Computed values

Within DFT (r2SCAN), Mn3PtN antiperovskite (remark: not the ground state) is found to have a density of states within about 0.2 eV of the Fermi level of 0.478 states/eV per atom, a spin polarisation near the Fermi level of -43.90 % and a largest spin moment on one atom of 3.402 μB.